Calculated properties

* cyclo[C(CH2CH3)(O)CHCHCHCH](ad) → C5H4Et(ad) + O(ad) on ruthenium (0001): rev-vdW-DF2 (remark: this method missed its lab check) activation barrier relative to the adsorbed reactant 0.12 eV